Formula, Case, Theory, Angle between the new bond and the bond to the leaving group [degrees]
"first Si-N cleavage intermediate (silicon nitride cluster model SiF3-NHSiH3, etchant H3PO4, aqueous)", "3 further explicit waters, etchant at 1 mol/L, associative path; at this point: adduct", B3LYP-D4/C-PCM, 91